crystal	space group	case	theory	remark	result
MgO	R-3m	+1.5% biaxial strain in the (0001) plane	PBE	doubtful	harmonic mean of the directional hole effective masses 1.285 m₀
Al2SeS	P-6m2	under 2 GPa pressure	r²SCAN+D3(BJ)	-	atomic volume 22 A^3/atom
PbSi9	I-4m2	-	PBEsol	-	atomic volume 22 A^3/atom
CsLuTi2O6	Amm2	under 6 GPa pressure	PBEsol	-	harmonic mean of the directional hole effective masses 1.297 m₀